Crystal  Space group  System  Functional  Remark  Result
Sc3Ir2In3  -  (10-10)-oriented film, about 13 Å thick (on the ordered crystal's own axes), with Mg for the outermost Sc  r²SCAN  -  DOS near EF (about ±0.2 eV) 0.600 states/eV per atom
orthorhombic Ti3PN  #63  (110) surface, 12.1 Å film  PBEsol  -  DOS near EF (about ±0.2 eV) 0.673 states/eV per atom
trigonal SrMgAu2Ga2  #164  -  PBEsol  -  DOS near EF (about ±0.2 eV) 0.361 states/eV per atom; Voigt–Reuss–Hill shear modulus 31.96 GPa; Young's modulus (Voigt–Reuss–Hill average) 83.15 GPa; c11 149.2 GPa; c12 73.64 GPa; c13 32.33 GPa
rhombohedral Hf2ZnN  #166  (11-20) surface, 9.6 Å film  LDA  -  DOS near EF (about ±0.2 eV) 0.504 states/eV per atom
orthorhombic TaIr5  #65  -  PBEsol  -  DOS near EF (about ±0.2 eV) 0.596 states/eV per atom; Voigt–Reuss–Hill shear modulus 218.8 GPa; Young's modulus (Voigt–Reuss–Hill average) 545.6 GPa; ν_VRH 0.247; longitudinal wave speed cL in a polycrystal 5.461 km s⁻¹; polycrystalline transverse sound velocity 3.166 km s⁻¹
cubic ZrCoNiZn  #216  -  HSE06  -  DOS near EF (about ±0.2 eV) 0.648 states/eV per atom; Fermi-surface average of vF 3.997 10⁵ m/s
orthorhombic Ta2Al3  #43  (100) surface, 9.1 Å film  BEEF-vdW  -  DOS near EF (about ±0.2 eV) 0.411 states/eV per atom
tetragonal Ti3MoCu2  #123  (110) surface, 8.9 Å film  HSE06  doubtful: the k-mesh, or the interpolation on it, may be too coarse  DOS near EF (about ±0.2 eV) 0.718 states/eV per atom
tetragonal WAl  #129  (001) surface, 11.6 Å film  r²SCAN  -  DOS near EF (about ±0.2 eV) 0.116 states/eV per atom
Ta5W4Al  P4/mmm  (110) surface, 9.2 Å film  HSE06  doubtful  DOS near EF (about ±0.2 eV) 0.521 states/eV per atom
hexagonal Sc3Ru3BP2  #189  (10-10) surface, 16.9 Å film  HSE12s  -  DOS near EF (about ±0.2 eV) 0.241 states/eV per atom
hexagonal ScNi2Sb  #194  (10-10) surface, 10.9 Å film  SG4  -  DOS near EF (about ±0.2 eV) 0.680 states/eV per atom
Nb5VW4  P4/mmm  (101) surface, 12.5 Å film  r²SCAN+rVV10  -  DOS near EF (about ±0.2 eV) 0.937 states/eV per atom
tetragonal LaAgCuGe2  #119  (100) surface, 8.5 Å film  r²SCAN  -  DOS near EF (about ±0.2 eV) 0.474 states/eV per atom
orthorhombic YAlC  #63  (110) surface, 13.0 Å film  HISS  -  DOS near EF (about ±0.2 eV) 0.302 states/eV per atom
CaLaZnIn  F-43m  (110) surface, 10.7 Å film  LDA  doubtful  DOS near EF (about ±0.2 eV) 0.706 states/eV per atom